{"compound": "Ni4GeSi", "space_group": "P4/mmm", "method": "PBEsol+SOC", "remark": "doubtful", "density of electronic states g(E) within roughly 0.2 eV on either side of the Fermi level [states/eV per atom]": 0.403}
{"compound": "Cu2SnS3", "space_group": "Imm2", "system": "+1% biaxial strain in the (001) plane", "method": "DFT-PBEsol", "density of electronic states g(E) within roughly 0.2 eV on either side of the Fermi level [states/eV per atom]": 0.072, "energy difference ΔE with respect to the unstrained lattice [meV per atom]": 0.995, "half-trace of the in-plane stress tensor (compression negative) [GPa]": 0.810}
{"compound": "ZrIrCoAl", "space_group": "F-43m", "method": "DFT (LDA)", "density of electronic states g(E) within roughly 0.2 eV on either side of the Fermi level [states/eV per atom]": 0.593, "mean Fermi speed [10⁵ m/s]": 3.140, "electron spin polarization in an energy window around EF [%]": -1.41, "highest spin moment of any atom [Bohr magnetons]": 0.706}
{"compound": "Nb2Ti2C3", "space_group": "R3m", "method": "DFT-PBEsol", "density of electronic states g(E) within roughly 0.2 eV on either side of the Fermi level [states/eV per atom]": 0.479}
{"compound": "IrOI₂", "space_group": "Immm", "method": "vdW-DF3-opt2", "density of electronic states g(E) within roughly 0.2 eV on either side of the Fermi level [states/eV per atom]": 0.646, "mean Fermi speed [10⁵ m/s]": 4.760}
{"compound": "VW₇", "space_group": "P4/mmm", "method": "DFT-r2SCAN", "density of electronic states g(E) within roughly 0.2 eV on either side of the Fermi level [states/eV per atom]": 0.358}
{"compound": "TiPd2In", "space_group": "Fm-3m", "method": "DFT-r2SCAN", "density of electronic states g(E) within roughly 0.2 eV on either side of the Fermi level [states/eV per atom]": 0.800, "mean Fermi speed [10⁵ m/s]": 3.373}
{"compound": "Sc₃NiCu₂", "space_group": "Cmmm", "method": "DFT-r2SCAN", "density of electronic states g(E) within roughly 0.2 eV on either side of the Fermi level [states/eV per atom]": 0.644}
{"compound": "Pd₂CuSn₄", "space_group": "R-3m", "system": "at 4 gigapascals", "method": "r2SCAN+SOC", "density of electronic states g(E) within roughly 0.2 eV on either side of the Fermi level [states/eV per atom]": 0.329}
{"compound": "HfTi₂C₂", "space_group": "R-3m", "method": "r2SCAN-L", "density of electronic states g(E) within roughly 0.2 eV on either side of the Fermi level [states/eV per atom]": 0.609}
{"compound": "La₃Ga₂", "space_group": "I4/mmm", "system": "under biaxial strain of -1.5% in the (001) plane", "method": "DFT-HSE06", "density of electronic states g(E) within roughly 0.2 eV on either side of the Fermi level [states/eV per atom]": 0.916}
{"compound": "Fe2P-type palladium silicide", "method": "r2SCAN+rVV10", "density of electronic states g(E) within roughly 0.2 eV on either side of the Fermi level [states/eV per atom]": 0.198}